Compound & System & Functional & Remark & ICOHP_avg of unbroken back bonds to Ge and Si (pre-modification, surface Si that bonds to 3 added O) [eV] & ⟨ICOHP⟩ after modification (intact back bonds to Ge and Si, surface Si with 3 added O) [eV] \\
\hline
dimerized Si₀.₅Ge₀.₅(100) (2×1) with one H at each end of every dimer, after O adsorption at an areal density of 19.6 atoms per nm² & 1.23 nm² supercell & r2SCAN+rVV10 & a rebuilt layer, which a real surface needn't reach; from a provisional projection; one random arrangement of the alloy & -5.45 & -6.30 \\